Simulation summary

| compound | symmetry | case | functional | remark | result |
|---|---|---|---|---|---|
| Ga2SbB2P5 | Cm | - | PBEsol | - | min. optical phonon freq. at Γ (imag. as negative) 57.25 cm-1 |
| Sr2PdPt | R3m | lattice fixed to that of Sr2PdCu | PET-MAD-S 1.6 (machine-learned potential) | - | min. optical phonon freq. at Γ (imag. as negative) 63.02 cm-1 |
| Zn2HgGe3As6 | C2 | - | r²SCAN | - | min. optical phonon freq. at Γ (imag. as negative) 42.37 cm-1 |
| ScInF4 | C2/c | - | PET-MAD-S 1.6 (machine-learned potential) | - | min. optical phonon freq. at Γ (imag. as negative) 34.64 cm-1 |
| Hf2ZnN | R-3m | +1.2% biaxial strain parallel to (0001) | PET-OMat-S (machine-learned potential) | - | min. optical phonon freq. at Γ (imag. as negative) 104.7 cm-1 |
| ZnNi2AuN | P4/mmm | lattice fixed to that of MgNi2AuN | HSE06 | doubtful | min. optical phonon freq. at Γ (imag. as negative) 103.3 cm-1 |
| stannite-type Cu2ZnGeS4 | - | +2.4% uniaxial strain parallel to [001] | HSE06 | - | min. optical phonon freq. at Γ (imag. as negative) 82.41 cm-1 |
| Y2AsN | P4/mmm | under 2.5 GPa pressure | MACE-MPA-0 (machine-learned potential) | - | min. optical phonon freq. at Γ (imag. as negative) -223.2 cm-1 |
| MgScTiCSn | Pmmm | +2.25% uniaxial deformation along [010], cell otherwise fixed | r²SCAN | - | min. optical phonon freq. at Γ (imag. as negative) 119.2 cm-1 |
| La2SSe2 | Immm | - | r²SCAN | - | min. optical phonon freq. at Γ (imag. as negative) 72.21 cm-1; orientation-averaged phonon thermal conductivity at 300 K 4.812 W/(m K); mean κ_lat of the monoisotopic crystal at T = 300 K 4.861 W/(m K) |
| ScCo3B2 | P6/mmm | +2% uniaxial strain along [11-20] | PBEsol | - | min. optical phonon freq. at Γ (imag. as negative) 157.6 cm-1 |
| BaCa2Zn | P4/mmm | - | MACE-MPA-0 (machine-learned potential) | - | min. optical phonon freq. at Γ (imag. as negative) 47.59 cm-1 |
| L12-ordered Fe3Pt | - | +2.4% biaxial strain parallel to (110) | r²SCAN | - | min. optical phonon freq. at Γ (imag. as negative) 110.8 cm-1 |
| SrPtP | P6_3/mmc | - | PET-OMAD-S (machine-learned potential) | - | min. optical phonon freq. at Γ (imag. as negative) 57.65 cm-1 |
| hexagonal BN | - | sheared by +4.5% between the [1-100] and [0001] axes | rev-vdW-DF2 | - | min. optical phonon freq. at Γ (imag. as negative) 90.43 cm-1 |
| ZrNb3C3 | R3m | under 1.5 GPa pressure | PET-OMat-S (machine-learned potential) | - | min. optical phonon freq. at Γ (imag. as negative) 85.61 cm-1 |
| KCd2InSe2S2 | Fmm2 | - | r²SCAN | - | min. optical phonon freq. at Γ (imag. as negative) 48.53 cm-1; average high-frequency dielectric constant 5.410; long-wavelength index of refraction (isotropic average) 2.326 |
| CuNbO3 | C2/m | +0.8% biaxial strain in the (001) plane | PBEsol | - | min. optical phonon freq. at Γ (imag. as negative) 35.70 cm-1 |
| In3Al2AsSb4 | R3m | -1% biaxial strain parallel to (10-10) | SevenNet-0 (machine-learned potential) | - | min. optical phonon freq. at Γ (imag. as negative) 25.61 cm-1 |
| ordered CaS0.5Te0.5 | P4/mmm | - | PBEsol | - | min. optical phonon freq. at Γ (imag. as negative) 67.08 cm-1 |
| ZrPtS3Te | P3m1 | +1% biaxial strain in the (0001) plane | r2SCAN+D3(BJ) | - | min. optical phonon freq. at Γ (imag. as negative) 28.43 cm-1 |
| Cu5SbTe2 | I4/mmm | - | LDA | - | min. optical phonon freq. at Γ (imag. as negative) 49.12 cm-1 |
| Mg2AlGa3O8 | R-3m | - | HSE06 | - | min. optical phonon freq. at Γ (imag. as negative) 139.7 cm-1 |
| MgZnSnO4 | Imma | - | r²SCAN | - | min. optical phonon freq. at Γ (imag. as negative) 116.2 cm-1; orientation-averaged phonon thermal conductivity at 300 K 20.10 W/(m K); mean κ_lat of the monoisotopic crystal at T = 300 K 20.75 W/(m K) |